Relaxed structures from a DFT study of interstitial O near the interface of Al2SiO5 on GaN(0001)

They can include metastable forms and reference structures, such as a clean host or a free molecule. Learned potentials proposed many of the starting structures, and made any amorphous part.

A periodic cell (Al30Ga75H4N75O77Si15, charge -2), relaxed in r2SCAN:
276
Lattice="11.4785 0 0 -0.4415 11.47 0 0.5053 -0.5656 23.5528" pbc="T T T"
N 3.699 0.918 0.021
N 11.197 4.734 -0.002
N 5.022 6.283 0.016
N 1.058 10.115 0.033
N 0.638 1.687 0.079
N 10.295 7.826 0.105
N 9.466 10.87 0.074
N 2.79 3.986 0.153
N 8.116 5.565 0.178
Ga 8.557 0.745 0.437
Ga 5.497 1.498 0.412
Ga 3.646 7.498 0.503
Ga 5.869 9.806 0.51
Ga 10.776 2.971 0.601
Ga 7.675 3.721 0.552
Ga 4.577 4.537 0.617
Ga 1.435 5.258 0.632
Ga 6.731 6.821 0.633
Ga 2.875 10.552 0.552
Ga 2.367 2.207 0.697
Ga 9.913 5.981 0.667
Ga 0.62 8.315 0.652
Ga 8.965 9.093 0.692
Ga -0.237 11.414 0.669
N 5.47 1.444 2.432
N 8.527 0.678 2.459
N 7.653 3.733 2.54
N 3.651 7.554 2.532
N 5.887 9.875 2.494
N 2.811 10.618 2.536
N 2.373 2.192 2.64
N 10.756 2.965 2.596
N 4.575 4.497 2.594
N 1.471 5.281 2.604
N 9.873 6.036 2.625
N 6.765 6.821 2.604
N 0.602 8.332 2.595
N 8.982 9.103 2.622
N -0.286 11.38 2.615
Ga 6.774 0.182 3.13
Ga 8.975 2.457 3.148
Ga 4.121 9.332 3.148
Ga 3.718 0.92 3.17
Ga 0.597 1.698 3.229
Ga 5.894 3.217 3.156
Ga 2.806 3.996 3.197
Ga 11.191 4.747 3.216
Ga 8.083 5.523 3.182
Ga 4.988 6.296 3.172
Ga 1.921 7.053 3.223
Ga 10.312 7.823 3.225
Ga 7.196 8.602 3.194
Ga 1.055 10.119 3.211
Ga 9.408 10.902 3.19
N 6.763 0.178 5.114
N 3.684 0.926 5.147
N 8.969 2.458 5.125
N 5.875 3.221 5.127
N 4.982 6.293 5.142
N 4.113 9.349 5.129
N 0.589 1.691 5.193
N 2.785 3.987 5.167
N 11.184 4.753 5.173
N 8.079 5.523 5.152
N 1.905 7.061 5.18
N 10.302 7.835 5.181
N 7.193 8.6 5.156
N 1.034 10.123 5.173
N 9.41 10.89 5.153
Ga 0.137 -0.09 5.811
Ga 8.525 0.686 5.772
Ga 5.438 1.448 5.772
Ga 2.36 2.202 5.801
Ga 10.731 2.967 5.775
Ga 7.64 3.727 5.754
Ga 4.553 4.506 5.763
Ga 1.472 5.269 5.79
Ga 9.855 6.035 5.76
Ga 6.743 6.804 5.76
Ga 3.677 7.572 5.786
Ga 0.594 8.345 5.811
Ga 8.96 9.107 5.782
Ga 5.863 9.87 5.777
Ga 2.8 10.619 5.803
N 8.53 0.685 7.732
N 5.414 1.459 7.727
N 10.728 2.971 7.734
N 7.63 3.724 7.716
N 4.532 4.509 7.723
N 1.468 5.276 7.743
N 9.858 6.036 7.71
N 6.727 6.803 7.72
N 3.668 7.572 7.739
N 8.95 9.099 7.742
N 5.849 9.873 7.742
N 11.593 -0.094 7.784
N 2.342 2.198 7.786
N 0.595 8.363 7.769
N 2.781 10.617 7.777
Ga 6.752 0.199 8.339
Ga 11.182 4.756 8.341
Ga 8.075 5.529 8.287
Ga 10.298 7.826 8.335
Ga 3.676 0.916 8.418
Ga 0.555 1.694 8.39
Ga 8.968 2.469 8.368
Ga 5.848 3.247 8.359
Ga 2.782 4.004 8.393
Ga 4.959 6.281 8.387
Ga 1.912 7.062 8.383
Ga 7.176 8.586 8.358
Ga 4.093 9.331 8.433
Ga 9.379 10.869 8.419
Ga 1.02 10.147 8.456
N 8.082 5.539 10.213
N 6.749 0.234 10.261
N 8.975 2.486 10.334
N 5.826 3.267 10.31
N 11.187 4.754 10.291
N 4.93 6.261 10.343
N 1.901 7.065 10.318
N 10.315 7.814 10.267
N 7.151 8.574 10.31
N 3.672 0.905 10.4
N 0.525 1.693 10.358
N 2.756 4.008 10.369
N 4.083 9.302 10.396
N 9.331 10.852 10.406
N 0.999 10.189 10.457
Ga 7.613 3.783 10.845
Ga 9.844 6.039 10.812
Ga 5.441 1.464 10.95
Ga 2.313 2.201 10.888
Ga 6.717 6.768 10.852
Ga 0.581 8.344 10.914
Ga 5.858 9.899 10.907
Ga 8.471 0.714 10.982
Ga 10.725 3.011 10.98
Ga 1.442 5.311 10.96
Ga 8.931 9.011 10.992
Ga 11.507 -0.062 11.055
Ga 4.515 4.512 11.062
Ga 3.638 7.522 11.12
Ga 2.821 10.582 11.152
H 9.051 8.6 12.46
O 9.769 5.665 12.64
O 6.741 6.289 12.612
O 5.932 10.474 12.598
O 2.264 2.054 12.745
O 7.588 3.791 12.693
O 0.904 8.327 12.707
O 5.5 1.823 12.809
O 1.154 5.493 12.848
O 11.097 0.368 12.91
O 8.392 1.079 12.855
O 11.13 3.169 12.882
O 4.146 4.146 12.929
O 3.544 7.046 12.892
O 3.187 10.353 12.943
Al 8.169 5.411 13.447
Al 0.636 1.774 13.525
Al 7.156 2.244 13.457
Al 11.105 4.857 13.485
Al 3.896 2.205 13.595
Al 2.171 6.597 13.84
Al 9.519 0.143 13.925
O 8.093 10.067 13.931
Si 6.4 10.069 14.057
Al 6.285 7 14.194
Si 0.527 8.859 14.174
O 5.846 8.611 14.433
Si 2.815 10.775 14.449
Si 4.261 4.723 14.479
O 8.065 7.014 14.465
O 10.457 8.863 14.463
O 3.566 0.858 14.646
O 1.26 10.239 14.59
Al 8.789 8.583 14.738
O 8.769 4.511 14.822
O 5.526 5.587 14.86
O 1.187 7.573 15.014
O 7.218 2.32 15.137
O 4.15 3.197 15.13
O 2.904 5.429 15.118
O 0.876 1.705 15.169
O 11.14 5.407 15.203
O 5.992 11.088 15.206
O 9.714 0.575 15.552
O 3.466 10.262 15.932
Si 9.716 4.921 16.005
O 8.296 9.05 16.288
Al 11.532 6.878 16.358
Al 1.068 1.127 16.744
Al 3.87 2.321 16.72
Si 6.856 2.337 16.662
Al 5.089 11.017 16.686
O 9.562 6.342 16.814
O 5.45 1.435 16.889
O 10.024 3.724 16.98
Al 2.628 4.994 17.048
O 11.106 8.36 17.142
Al 9.59 0.946 17.208
O 1.526 3.605 17.154
O 0.678 10.833 17.216
O 2.774 1.08 17.278
O 6.635 3.781 17.296
O 1.358 6.274 17.388
Al 2.534 10.706 17.493
O 7.919 1.529 17.645
O 6.559 6.835 17.61
O 3.989 3.831 17.704
O 3.773 6.566 17.708
Si 7.938 9.557 17.708
O 11.182 1.59 17.79
O 6.358 10.049 17.762
Al 11.466 3.382 17.91
Al 8.286 6.739 18.089
Si 0.24 9.489 18.052
O 8.828 10.879 18.224
O 1.884 9.08 18.268
O 4.106 10.811 18.291
Si 5.219 6.856 18.495
Al 2.317 7.351 18.464
Al 5.53 4.009 18.626
O 8.319 8.397 18.774
O 8.686 5.437 19.179
O 4.849 8.247 19.296
Al 5.316 10.014 19.258
O 11.205 4.311 19.393
O 10.902 9.797 19.369
Al 7.653 1.774 19.548
O 9.179 2.72 19.501
O 5.384 5.55 19.49
O 6.193 2.801 19.763
Si 9.589 4.285 19.791
Al 9.431 10.502 19.935
O 7.108 0.103 19.988
O 2.044 6.853 20.044
O 9.762 0.414 20.936
O 8.1 9.674 21.093
O 5.465 9.92 21.079
O 1.397 -0.501 21.301
O 2.895 1.761 21.329
O 11.577 2.354 21.34
O 2.139 4.507 21.331
O 9.43 7.257 21.295
O 6.273 7.386 21.339
O 2.956 9.132 21.294
O 7.773 2.108 21.396
O 9.832 4.119 21.419
Si 6.863 10.762 21.417
Al 9.694 2.11 21.474
Si 6.524 3.223 21.536
O 4.912 3.868 21.503
Al 11.695 4.171 21.52
O 7.134 4.719 21.483
Al 5.602 5.686 21.504
Si 2.286 6.182 21.491
O 3.958 6.557 21.515
Al 4.582 8.33 21.479
O 0.295 8.533 21.504
O 0.358 6.004 21.561
Al 7.883 7.946 21.649
Al 1.332 1.16 21.721
Al 3.324 3.307 21.838
Si 1.514 9.569 21.8
Si 10.892 7.263 21.912
H 4.046 0.43 22.561
H 10.033 10.303 22.609
H 8.596 4.98 22.702
N 7.3 -0.397 23.177
N 6.384 2.739 23.399
N 2.316 6.467 23.396
N 9.543 1.944 23.467
N 7.775 8.033 23.547
N 4.645 8.701 23.464

A periodic cell (Al30Ga75H4N75O77Si15, charge -1, net moment 1 μB), relaxed in r2SCAN:
276
Lattice="11.4785 0 0 -0.4415 11.47 0 0.5053 -0.5656 23.5528" pbc="T T T"
N 5.004 6.276 0.012
N 1.003 10.122 0.028
N 0.477 1.649 0.058
N 2.705 3.936 0.073
N 8.103 5.552 0.122
N 10.29 7.843 0.065
N 7.239 8.592 0.051
N 9.389 10.862 0.076
N 3.614 0.914 0.241
Ga 5.407 1.519 0.421
Ga 8.47 0.712 0.501
Ga 4.491 4.516 0.536
Ga 3.653 7.512 0.523
Ga 7.592 3.742 0.567
Ga 1.44 5.268 0.603
Ga 9.895 6.001 0.617
Ga 6.709 6.817 0.638
Ga 0.595 8.316 0.649
Ga 5.854 9.822 0.558
Ga 2.827 10.528 0.566
Ga 2.25 2.197 0.664
Ga 10.717 2.996 0.667
Ga 8.94 9.07 0.712
Ga -0.318 11.369 0.708
N 8.482 0.681 2.486
N 5.422 1.457 2.457
N 7.605 3.737 2.531
N 4.519 4.489 2.544
N 3.625 7.555 2.536
N 5.855 9.879 2.53
N 2.289 2.194 2.624
N 10.7 2.973 2.613
N 1.437 5.289 2.576
N 9.84 6.037 2.586
N 6.735 6.809 2.605
N 0.569 8.329 2.59
N 8.954 9.096 2.638
N 2.764 10.604 2.556
N -0.337 11.371 2.633
Ga 6.719 0.19 3.158
Ga 3.657 0.928 3.157
Ga 8.918 2.462 3.175
Ga 5.836 3.229 3.158
Ga 2.76 3.993 3.182
Ga 11.159 4.765 3.215
Ga 8.058 5.526 3.184
Ga 4.953 6.278 3.158
Ga 1.893 7.054 3.222
Ga 10.283 7.814 3.23
Ga 7.164 8.593 3.205
Ga 4.088 9.332 3.17
Ga 1.012 10.11 3.231
Ga 9.36 10.891 3.221
Ga 0.54 1.693 3.253
N 6.726 0.183 5.13
N 3.641 0.93 5.141
N 8.929 2.462 5.138
N 5.839 3.23 5.127
N 4.952 6.289 5.132
N 4.079 9.35 5.143
N 0.543 1.69 5.205
N 2.75 3.989 5.155
N 11.151 4.758 5.168
N 8.056 5.523 5.15
N 1.874 7.061 5.179
N 10.274 7.831 5.184
N 7.163 8.597 5.165
N 0.994 10.12 5.186
N 9.371 10.89 5.174
Ga 11.579 -0.093 5.832
Ga 8.487 0.689 5.792
Ga 5.395 1.454 5.771
Ga 2.321 2.206 5.8
Ga 10.693 2.976 5.787
Ga 7.603 3.736 5.766
Ga 4.515 4.51 5.766
Ga 1.44 5.27 5.792
Ga 9.825 6.037 5.777
Ga 6.712 6.8 5.762
Ga 3.649 7.566 5.789
Ga 0.563 8.341 5.825
Ga 8.93 9.1 5.797
Ga 5.834 9.869 5.786
Ga 2.763 10.622 5.809
N 8.498 0.689 7.748
N 5.383 1.463 7.727
N 10.697 2.978 7.744
N 7.603 3.734 7.726
N 4.505 4.514 7.726
N 1.439 5.277 7.746
N 9.833 6.042 7.726
N 6.705 6.801 7.721
N 3.647 7.567 7.742
N 5.827 9.874 7.746
N 11.566 -0.096 7.803
N 2.308 2.204 7.781
N 0.57 8.361 7.784
N 8.931 9.098 7.756
N 2.748 10.618 7.784
Ga 6.718 0.201 8.349
Ga 8.051 5.537 8.308
Ga 3.643 0.924 8.41
Ga 0.526 1.697 8.395
Ga 8.936 2.474 8.379
Ga 5.822 3.25 8.361
Ga 2.755 4.005 8.389
Ga 11.155 4.762 8.357
Ga 4.945 6.284 8.398
Ga 1.892 7.061 8.389
Ga 10.275 7.828 8.366
Ga 7.154 8.584 8.362
Ga 4.071 9.331 8.425
Ga 9.347 10.871 8.434
Ga 0.992 10.14 8.475
N 8.069 5.553 10.238
N 6.71 0.235 10.276
N 8.945 2.493 10.345
N 5.811 3.269 10.311
N 11.167 4.76 10.311
N 1.895 7.061 10.325
N 10.303 7.821 10.306
N 7.14 8.575 10.305
N 3.637 0.919 10.386
N 0.5 1.694 10.365
N 2.741 4.008 10.362
N 4.934 6.264 10.361
N 4.069 9.305 10.382
N 9.301 10.864 10.418
N 0.975 10.176 10.499
Ga 5.401 1.472 10.945
Ga 2.285 2.209 10.889
Ga 7.594 3.799 10.856
Ga 9.828 6.045 10.851
Ga 6.713 6.785 10.892
Ga 5.842 9.891 10.903
Ga 8.433 0.721 10.989
Ga 10.697 3.01 10.978
Ga 4.499 4.512 11.048
Ga 1.434 5.306 10.957
Ga 0.579 8.326 10.951
Ga 8.904 9.023 11.016
Ga 11.477 -0.06 11.064
Ga 3.637 7.53 11.116
Ga 2.814 10.596 11.122
H 9.005 8.661 12.496
O 6.013 10.363 12.612
O 7.557 3.849 12.704
O 9.789 5.686 12.698
O 6.83 6.426 12.682
O 5.446 1.83 12.804
O 2.227 2.106 12.753
O 0.945 8.182 12.764
O 11.063 0.388 12.919
O 8.333 1.113 12.862
O 11.098 3.166 12.885
O 4.158 4.175 12.919
O 1.188 5.464 12.857
O 3.56 7.096 12.896
O 3.31 10.443 12.887
Al 7.093 2.29 13.437
Al 0.608 1.784 13.518
Al 11.142 4.844 13.478
Al 8.184 5.452 13.502
Al 3.859 2.255 13.614
Al 2.145 6.671 13.797
Al 9.486 0.219 13.935
O 8.129 10.119 14.026
Si 6.442 10.1 14.107
Si 0.54 8.834 14.192
Al 6.348 7.061 14.295
O 1.324 10.223 14.424
Si 2.867 10.806 14.38
Si 4.272 4.778 14.453
O 10.482 8.916 14.479
O 3.449 0.904 14.644
O 8.125 7.062 14.614
O 5.93 8.668 14.629
O 5.558 5.611 14.85
O 8.735 4.496 14.87
Al 8.827 8.66 14.866
O 7.036 2.459 15.107
O 4.069 3.27 15.147
O 2.946 5.534 15.096
O 1.139 7.554 15.091
O 6.454 -0.261 15.169
O 0.765 1.694 15.188
O 11.202 5.241 15.246
O 9.671 0.793 15.521
O 3.537 10.28 15.841
Si 9.767 4.759 16.006
O 8.617 9.275 16.43
Al 0.088 6.751 16.452
Al 1.011 0.778 16.571
Si 6.604 2.437 16.609
Al 5.599 -0.351 16.67
O 5.231 1.524 16.842
Al 3.544 2.41 16.758
O 10.112 3.36 16.795
O 1.782 3.505 16.9
O 9.707 6.128 16.914
O 0.737 10.535 16.858
Al 2.783 5.056 16.973
Al 9.438 1.431 17.08
O 2.638 0.958 17.299
O 6.544 3.864 17.31
O 1.467 6.187 17.419
O 11.139 8.134 17.432
Al 2.636 10.629 17.391
O 7.68 1.567 17.538
Al 0.244 3.229 17.65
O 3.897 6.584 17.667
O 6.73 6.817 17.662
O 3.95 3.861 17.805
O 6.52 10.151 17.781
O 11.31 1.388 17.877
Si 8.137 9.724 17.852
Si 0.376 9.41 17.989
Al 8.438 6.744 18.21
O 2.015 9.049 18.204
O 4.188 10.805 18.221
O 9.346 -0.261 18.263
Si 5.349 6.887 18.476
Al 2.434 7.319 18.461
Al 5.484 4.046 18.676
O 8.44 8.451 18.819
O 11.323 4.13 19.065
O 9.18 2.556 19.238
O 8.863 5.318 19.211
O 4.95 8.284 19.22
Al 5.411 10.032 19.215
O 11.231 10.21 19.207
Al 10.737 0.169 19.267
Al 7.549 1.757 19.439
O 5.434 5.601 19.507
Si 9.779 4.077 19.595
O 6.14 2.798 19.766
O 7.121 0.115 20.027
O 2.067 6.936 20.054
O 10.671 0.895 20.92
O 5.369 9.973 21.055
H 3.449 0.753 21.15
O 10.154 3.775 21.217
O 1.722 -0.397 21.279
O 7.785 2.118 21.305
O 1.352 2.59 21.288
O 2.294 4.689 21.333
O 9.383 7.289 21.303
O 8.029 9.788 21.346
O 6.309 7.429 21.358
O 0.242 8.623 21.442
O 2.95 9.045 21.35
O 3.905 1.541 21.459
Si 6.415 3.21 21.509
O 4.836 3.919 21.492
O 7.124 4.669 21.471
Al 5.628 5.709 21.501
O 0.26 5.997 21.472
Si 2.43 6.305 21.491
O 4.045 6.651 21.509
Al 4.632 8.378 21.53
Si 6.764 10.759 21.472
Al 9.506 2.148 21.619
Al 0.488 4.203 21.577
Al 0.862 1.007 21.749
Al 3.193 3.156 21.716
Al 7.89 8.065 21.691
Si 1.53 9.569 21.802
Si 10.869 7.295 21.852
H 8.489 4.993 22.65
H 9.893 10.215 22.61
N 7.196 -0.344 23.236
N 6.343 2.727 23.35
N 2.321 6.506 23.377
N 9.487 1.928 23.484
N 11.693 4.158 23.528
N 4.641 8.72 23.493

A periodic cell (Al30Ga75H4N75O77Si15, charge -1, net moment 1 μB), relaxed in r2SCAN:
276
Lattice="11.4785 0 0 -0.4415 11.47 0 0.5053 -0.5656 23.5528" pbc="T T T"
N 0.541 1.66 0.028
N 4.991 6.268 0
N 0.995 10.119 0.025
N 2.697 3.952 0.085
N 8.093 5.551 0.122
N 10.268 7.837 0.082
N 7.228 8.594 0.06
N 9.396 10.864 0.069
N 3.638 0.913 0.256
Ga 8.487 0.713 0.495
Ga 5.441 1.51 0.456
Ga 4.493 4.512 0.538
Ga 3.645 7.512 0.528
Ga 10.748 2.983 0.632
Ga 7.611 3.734 0.559
Ga 1.427 5.286 0.61
Ga 9.878 6.004 0.646
Ga 6.7 6.814 0.635
Ga 5.849 9.822 0.568
Ga 2.816 10.521 0.568
Ga 2.27 2.207 0.693
Ga 0.574 8.324 0.656
Ga 8.932 9.081 0.715
Ga -0.311 11.394 0.677
N 8.483 0.681 2.483
N 5.425 1.455 2.468
N 7.608 3.735 2.527
N 4.522 4.489 2.543
N 3.622 7.556 2.537
N 5.851 9.881 2.537
N 2.301 2.198 2.642
N 10.71 2.97 2.595
N 1.436 5.294 2.582
N 9.833 6.038 2.604
N 6.73 6.809 2.603
N 0.562 8.332 2.596
N 8.95 9.1 2.641
N 2.762 10.607 2.557
N -0.336 11.38 2.616
Ga 6.729 0.186 3.165
Ga 3.658 0.924 3.173
Ga 8.929 2.463 3.165
Ga 5.841 3.234 3.163
Ga 2.762 4.001 3.19
Ga 11.157 4.76 3.212
Ga 8.051 5.524 3.19
Ga 4.951 6.279 3.163
Ga 1.888 7.059 3.227
Ga 10.277 7.818 3.237
Ga 7.162 8.593 3.207
Ga 4.085 9.332 3.174
Ga 1.004 10.116 3.228
Ga 9.367 10.896 3.216
Ga 0.542 1.694 3.251
N 6.727 0.183 5.134
N 3.642 0.929 5.149
N 8.932 2.463 5.132
N 5.84 3.23 5.129
N 4.95 6.289 5.134
N 4.077 9.35 5.146
N 0.544 1.691 5.205
N 2.751 3.992 5.16
N 11.15 4.757 5.168
N 8.051 5.523 5.154
N 1.872 7.064 5.182
N 10.271 7.832 5.189
N 7.161 8.596 5.166
N 0.992 10.123 5.185
N 9.373 10.891 5.171
Ga 11.578 -0.091 5.834
Ga 8.49 0.69 5.792
Ga 5.397 1.454 5.777
Ga 2.321 2.208 5.803
Ga 10.694 2.975 5.789
Ga 7.605 3.734 5.768
Ga 4.516 4.511 5.772
Ga 1.438 5.272 5.795
Ga 9.823 6.036 5.777
Ga 6.71 6.801 5.767
Ga 3.648 7.567 5.793
Ga 0.561 8.344 5.827
Ga 8.928 9.103 5.798
Ga 5.833 9.869 5.789
Ga 2.761 10.621 5.814
N 8.498 0.689 7.748
N 5.383 1.463 7.731
N 10.697 2.977 7.746
N 7.603 3.733 7.727
N 4.505 4.514 7.729
N 1.437 5.277 7.747
N 9.832 6.041 7.725
N 6.704 6.801 7.723
N 3.647 7.567 7.745
N 5.826 9.875 7.748
N 11.565 -0.096 7.804
N 2.307 2.204 7.782
N 0.568 8.362 7.786
N 8.929 9.1 7.757
N 2.747 10.617 7.787
Ga 8.05 5.537 8.31
Ga 6.719 0.201 8.353
Ga 3.642 0.924 8.413
Ga 0.525 1.697 8.398
Ga 8.936 2.473 8.383
Ga 5.822 3.249 8.365
Ga 2.754 4.005 8.392
Ga 11.153 4.761 8.358
Ga 4.944 6.283 8.403
Ga 1.89 7.061 8.39
Ga 10.273 7.829 8.366
Ga 7.153 8.584 8.365
Ga 4.07 9.331 8.429
Ga 9.346 10.872 8.437
Ga 0.99 10.141 8.479
N 8.067 5.553 10.239
N 6.711 0.234 10.28
N 8.944 2.491 10.348
N 5.809 3.268 10.313
N 11.165 4.759 10.312
N 1.893 7.06 10.324
N 10.3 7.82 10.305
N 7.138 8.575 10.307
N 3.636 0.917 10.387
N 0.5 1.692 10.367
N 2.74 4.008 10.364
N 4.934 6.263 10.365
N 4.068 9.305 10.385
N 9.3 10.864 10.421
N 0.973 10.177 10.5
Ga 5.399 1.471 10.948
Ga 2.285 2.208 10.892
Ga 7.592 3.797 10.858
Ga 9.826 6.045 10.851
Ga 6.712 6.785 10.896
Ga 0.576 8.326 10.949
Ga 5.841 9.89 10.909
Ga 8.432 0.72 10.999
Ga 10.696 3.009 10.98
Ga 1.433 5.305 10.958
Ga 8.902 9.023 11.019
Ga 11.475 -0.061 11.07
Ga 4.498 4.511 11.053
Ga 3.635 7.529 11.118
Ga 2.813 10.595 11.126
H 9.002 8.661 12.498
O 6.017 10.363 12.616
O 7.551 3.849 12.703
O 9.786 5.685 12.698
O 6.83 6.429 12.686
O 5.444 1.827 12.806
O 2.227 2.102 12.755
O 0.94 8.177 12.757
O 11.06 0.387 12.924
O 8.334 1.114 12.871
O 11.097 3.163 12.885
O 4.159 4.172 12.924
O 1.188 5.457 12.857
O 3.559 7.092 12.896
O 3.315 10.445 12.889
Al 7.091 2.291 13.441
Al 0.608 1.781 13.52
Al 11.139 4.84 13.476
Al 8.182 5.452 13.502
Al 3.858 2.249 13.619
Al 2.148 6.659 13.799
Al 9.485 0.221 13.953
O 8.129 10.119 14.033
Si 6.442 10.099 14.113
Si 0.54 8.823 14.187
Al 6.348 7.061 14.302
O 1.329 10.209 14.42
Si 2.867 10.8 14.384
Si 4.273 4.772 14.46
O 10.482 8.91 14.475
O 3.448 0.899 14.649
O 8.124 7.065 14.622
O 5.925 8.668 14.631
O 8.727 4.489 14.864
O 5.558 5.608 14.853
Al 8.83 8.663 14.879
O 7.017 2.462 15.109
O 2.946 5.527 15.102
O 1.141 7.54 15.08
O 6.45 -0.265 15.176
O 0.773 1.687 15.188
O 4.066 3.265 15.152
O 11.193 5.235 15.242
O 9.672 0.788 15.542
O 3.536 10.276 15.847
Si 9.756 4.744 16.005
Al 0.084 6.726 16.433
O 8.62 9.295 16.437
Al 1 0.778 16.579
Si 6.596 2.423 16.613
Al 5.593 -0.356 16.676
O 5.219 1.515 16.848
Al 3.534 2.398 16.759
O 10.113 3.343 16.775
O 0.735 10.533 16.846
O 1.774 3.495 16.912
O 9.689 6.109 16.914
Al 2.775 5.042 16.981
Al 9.44 1.428 17.107
O 2.631 0.949 17.308
O 6.542 3.845 17.328
O 1.456 6.172 17.416
O 11.128 8.119 17.377
Al 2.623 10.619 17.392
O 7.663 1.538 17.531
Al 11.708 3.224 17.661
O 3.88 6.571 17.685
O 6.705 6.804 17.667
O 3.945 3.846 17.814
O 6.514 10.145 17.792
O 11.311 1.382 17.886
Si 8.139 9.732 17.864
Si 0.355 9.391 17.953
Al 8.419 6.738 18.203
O 1.997 9.034 18.186
O 4.176 10.794 18.233
O 9.331 -0.253 18.294
Si 5.331 6.871 18.49
Al 2.407 7.309 18.459
Al 5.478 4.022 18.687
O 8.426 8.442 18.814
O 11.282 4.166 19.039
O 9.164 2.573 19.181
O 8.816 5.323 19.213
O 4.943 8.27 19.239
Al 5.404 10.013 19.215
O 11.171 10.147 19.166
Al 10.748 0.144 19.304
Al 7.568 1.744 19.431
O 5.416 5.58 19.523
Si 9.747 4.087 19.582
O 6.13 2.753 19.772
O 7.096 0.122 20.044
O 2.043 6.952 20.059
O 10.708 0.908 20.9
O 5.342 9.988 21.065
H 3.854 0.809 21.191
O 10.099 3.793 21.206
O 1.134 10.942 21.201
O 7.823 2.127 21.294
O 1.222 2.715 21.283
O 9.338 7.264 21.32
O 8.01 9.777 21.336
O 2.273 4.744 21.353
O 6.293 7.429 21.364
O 2.933 9.013 21.374
O 3.211 1.453 21.488
Si 6.438 3.191 21.508
O 4.808 3.808 21.476
O 7.09 4.666 21.47
Al 5.616 5.709 21.498
O 11.683 6 21.461
Si 2.425 6.346 21.5
O 4.043 6.649 21.509
Al 4.625 8.377 21.537
O 0.213 8.57 21.456
Si 6.758 10.756 21.477
Al 9.569 2.118 21.61
Al 0.412 4.252 21.599
Al 1.203 1.053 21.693
Al 3.118 3.234 21.735
Al 7.868 8.064 21.702
Si 1.492 9.519 21.795
Si 10.82 7.277 21.87
H 8.51 4.997 22.649
H 9.919 10.238 22.601
N 7.204 -0.349 23.24
N 6.348 2.712 23.346
N 2.309 6.527 23.382
N 9.504 1.925 23.483
N 11.675 4.179 23.548
N 4.638 8.72 23.499
